DFT results

Q: What does r2SCAN give for Ti-doped Σ13 (510)[001] symmetric tilt grain boundary in bcc Mo (substitutional at the most compressed Mo site, one solute per 0.76 nm²) (remark: this method missed its lab check)?
A: The energy of the segregated solute minus that of the solute on a substitutional site in bulk Mo is 0.15 eV.

Task: estimate the r2SCAN result for an In atom (bonded to 5 O; to 6 O without the defect; 2.70 Å from the defect) at interstitial H (charge +1; as a hydroxyl; nearest metals Zn at 2.4 Å, Zn at 2.5 Å, Zn at 2.6 Å, Ga at 2.6 Å and In at 2.6 Å) in amorphous InGaZnO4 (cooled at 270 K/ps) (remark: not checked against measurements; a learned potential made the glass; without the cell's charged background, about 0.2 eV higher per unit of positive charge; with the core hole its sign may differ).
Answer: initial-state In 1s binding energy relative to the average for indium in the defect-free film 0.21 eV and In 1s BE shift (initial state only, same atom, defective minus pristine) 0.26 eV

Task: estimate the r2SCAN with HSE06 band edges result for a W(i) center in wurtzite aluminium nitride (remark: a lower state may be missing; the guest may have taken a host atom's site; a further charge may be stable).
Answer: highest stable defect charge state 5 e

Q: What does r2SCAN+rVV10 give for one Se atom interacting with a free-standing 1H-WS2 monolayer containing one V_S on its top face (at the transition state for permeation) (remark: bonds of the sheet break open; the guest pulls one of the sheet's atoms from its place)?
A: The total magnetization is 0.00 μB.

Task: estimate the r2SCAN+rVV10 result for the etch step (*O)3SiF + CHF3(g) → (*O)2SiF2 + *OCHF2 (CHF3 breaking the Si-O back bond) on α-cristobalite SiO2(101) with 4.9 F per nm² (1.63 nm² cell) (remark: charges from the smooth valence density).
Answer: total Bader charge Q of the gas-derived atoms in the TS structure -0.01 e and total Bader charge Q of the gas-derived atoms in the adsorbed-product structure -0.25 e

Task: estimate the r2SCAN+rVV10 result for GaN (wurtzite), Y content 8.33% of cation sites ((0001) thin film under +3% biaxial strain, one quasirandom Ga44Y4N48 supercell).
Answer: ECN(Ga) 4.0, average bond length of Ga 1.980 Å, ECN(Y) 4.1, average bond length of Y 2.240 Å, ECN(N) 3.9 and average bond length of N 1.989 Å

Task: estimate the r2SCAN+rVV10 result for the etch step (*O)2(*SiH)SiF + HF(g) + H2O(g) → (*O)2SiF2 + *SiH2 + H2O(g) (HF breaking the Si-Si dimer bond, with H2O as the proton's relay; O inserted in two of its back bonds) on H-terminated Si(100)-(2×1), one H per dimer atom (periodic surface cell, 1.18 nm² in area).
Answer: zero-point correction to the activation barrier from the adsorbed state -0.01 eV, zero-point energy correction to the transition-state energy, relative to the separated reactants 0.16 eV, zero-point correction to the co-adsorption energy of both molecules before reaction 0.17 eV and zero-point energy correction to the reaction energy, from separated reactants to separated products 0.04 eV

Task: estimate the RPBE//rev-vdW-DF2 result for CH2CH2OH on EtCp-precovered Ru(0001) (1.9 EtCp/nm²) (slab area 1.59 × 10⁻¹⁴ cm² per cell) (remark: the same calculation in rev-vdW-DF2 missed its lab check on clean surfaces; the clean surface's cell may differ in width).
Answer: adsorption energy difference from the bare surface (positive if weaker) 0.34 eV

Q: What does rev-vdW-DF2 give for cyclo[CCHCHCHCH](ads) → cyclo[CCCHCHCH](ads) + H(ads) over Al-terminated Al3Ta (110) (remark: not checked against measurements)?
A: The ΔE_rxn (species adsorbed separately) is 0.54 eV.

Q: What does transition-state theory on rev-vdW-DF2//r2SCAN+rVV10 give for the reaction [C4H10O3P]* + MoCl5 → Cl* + [C4H10O3P]MoCl4* at a full inhibitor layer of butylphosphonic acid (bound by BuPO3H2 → PC4H10O3* + ½ H2; 5.4 per nm²), less one molecule per cell, on bare W(110) (1.48 nm² cell, gas at 10 Pa) (remark: not checked against measurements; from a constrained structure, not a true saddle; the reference layer relaxed to a lower form; the top may be a constrained point on the way into the layer; with estimated vibrations)?
A: The base-10 logarithm of the reverse rate coefficient in s⁻¹ at 400 °C is 7.5.

Task: estimate the r2SCAN result for an O atom (bonded to 1 In and 2 Ga; to 1 In, 2 Ga and 1 Zn without the defect; 1.99 Å from the defect) at an O vacancy (charge +2; the missing O was bonded to 2 In, 1 Ga and 1 Zn; nearest metals In at 2.0 Å, Zn at 2.2 Å, Ga at 2.3 Å, In at 2.7 Å and Zn at 3.3 Å) in amorphous In-Ga-Zn oxide (In:Ga:Zn = 1:3:6) (remark: such values missed their lab check; a learned potential made the glass; includes a lasting rearrangement of the glass).
Answer: ¹⁷O quadrupolar coupling constant C_Q 5.30 MHz and EFG asymmetry parameter η 0.31

Task: estimate the r2SCAN+rVV10 result for a shorted BaTiO3-based FeCAP (P4mm phase, (001) orientation) with Al(001) electrodes (17 cation planes thick, ending in BaO, fcc Al strained to fit the film, abrupt single-domain model) (remark: not checked against measurements; an electrode reconstructed; sensitive to spin; carriers spilled into the film in r2SCAN+rVV10, so barriers and fields reflect a pinned band edge, not the interface; rough, as the potential in the film isn't linear).
Answer: electric displacement D at the film center 8.8 μC cm⁻²

Task: estimate the RPBE//rev-vdW-DF2 result for the reaction CH3CHCH2* → CH2CHCH2* + H* on Cu(111).
Answer: transition-state energy referenced to the vapour-phase reactant 1.59 eV

Q: What does RPBE + defect scattering theory give for a Mo(Al) center in CuAl2 (copper dialuminide) (space group No. 140) (remark: not checked against measurements)?
A: The isotropic average of the dilute-limit defect resistivity per at.% is 17.4 μΩ cm per at.%.

Q: What does transition-state theory on rev-vdW-DF2//r2SCAN+rVV10 give for the reaction F* + HfCl4 → Cl* + HfFCl3 on a-Al2O3 surface covered with fluorine at 7.2 atoms/nm² (A = 1.11 nm², P = 10 Pa) (remark: this method missed its lab check on sticking probabilities; a higher saddle may lie on the way; a lower path may exist; one patch of a glass that a learned potential made; other bonds change too; the saddle may be that of another motion; the slab has a lower form; with estimated vibrations)?
A: The base-10 logarithm of the reverse rate coefficient in s⁻¹ at 250 °C is 5.1 and the base-10 logarithm of the reactive sticking coefficient, 250 °C is -1.5.

Q: What does ωB97M-V//ωB97X-D3(BJ) give for the gas-phase dissociation InCl(OtBu) → InCl + OtBu (remark: not checked against measurements)?
A: The bond cleavage energy at 0 K is 1.15 eV.